{"compound": "CaCu2In", "space_group": "Pmma", "method": "r2SCAN", "formation energy per atom [eV atom⁻¹]": -0.28}
{"compound": "Na2SiO3", "space_group": "No. 36", "method": "TASK", "calculated smallest vertical gap minus fundamental gap at the TASK level [eV]": 0.21}
{"compound": "Mg2Te3O8", "space_group": "No. 15", "system": "wavelength: 248, thickness: 2000, diameter: 80, bias: 5, gap: HSE06, bands: semilocal, shift: 0.3", "method": "HSE06, with r2SCAN's spin-orbit correction and a shift set by hand", "remark": "with an input set by hand", "calculated photodiode band gap [eV]": 5.20}
{"compound": "Sr2Zn7", "space_group": "No. 63", "method": "r2SCAN", "formation energy per atom [eV atom⁻¹]": -0.16}